Crystal; Space group; System; Functional; Remark; Result; experiment
K₄PtGeF₁₂; No. 164; -; PBEsol; -; "lattice parameter along the a axis 5.699 Å; length of lattice vector c 9.263 Å"; -
In₃AlGa₂S₃Se₃; No. 8; 2D sheet, number of layers: 1; PBEsol+D3; doubtful; ionisation energy 5.54 eV; -
Fe2Ni; P-3m1; (10-11) surface, 7.9 Å film; PBEsol; -; E_vac − E_F 4.97 eV; -
Ge₃Si₃N₈; No. 5; -; LDA; -; "lattice parameter along the a axis 9.315 Å; b lattice parameter 6.602 Å; length of lattice vector c 6.542 Å"; -
BN; No. 42; -; rev-vdW-DF2; -; "lattice parameter along the a axis 2.512 Å; b lattice parameter 6.555 Å; length of lattice vector c 4.344 Å"; -
Ta2AsP; Imm2; (010) surface, 3.4 Å film; PBE; -; "mean distance to the closest neighbouring atom 2.463 Å; distance between the top and bottom atomic planes of the slab 4.810 Å; closest atom–atom distance 2.425 Å"; -
CdO; No. 136; N-on-O substitution, 1 in every 16 substituted; PBE; -; "lattice parameter along the a axis 6.202 Å; length of lattice vector c 3.697 Å; mean dopant-site bond length (CN = 4) 2.210 Å; relative variation of the volume per atom -0.222 %"; -
Mo₃CP₂; No. 155; O-on-C substitution, 1 in every 4 substituted; PBEsol; -; average DOS within approximately ±0.4 eV of the Fermi level 0.541 states/eV per atom; -
ScInO₃; No. 155; Hg-on-In substitution, 1 in every 8 substituted; PBE; -; "lattice parameter along the a axis 5.471 Å; length of lattice vector c 14.67 Å; mean dopant-site bond length (CN = 6) 2.354 Å; relative variation of the volume per atom 0.982 %"; -
Sc₃AlInN₅; No. 10; -; PBEsol; -; formation energy per atom -1.41 eV atom⁻¹; -
HgGaAlO4; R3m; (11-20) surface, 4.7 Å film; LDA; doubtful: it includes the strain energy of another functional's geometry; specific surface energy 1.04 J/m2; -
monoclinic InGaO3; C2/m; -; HSE06@PBE; -; calculated band-gap energy 3.08 eV; band gap 3.3 eV (β-Ga2O3 type, approximate)